At the GW (G0W0 from HSE06) level, BiSe<sub>3</sub>Si (R-3) shows a calculated band gap of 1.73 eV.

According to HSE06 hybrid DFT, Zn5In2S8 (I-4m2) (+1.6% uniaxial strain along [110], other dimensions held) has a calculated band gap of 2.59 eV. Measurements on unstrained Zn5In2S8 (hexagonal) find a band gap of 2.84 eV.